DFT results

| crystal | space group | case | measured | method | formation energy [eV/atom] |
|---|---|---|---|---|---|
| mullite-type Bi2Al4O9 | - | - | - | r²SCAN | -2.7 |
| HfAg | P4/nmm | - | - | r²SCAN | -0.1 |
| TaCrH3 | P4/nmm | nonmagnetic calculation | - | r²SCAN | 0.1 |
| potassium iodate | P2_12_12_1 | - | KIO3 (P1): formation enthalpy -501.4 kJ/mol (298 K) | r²SCAN | -1.0 |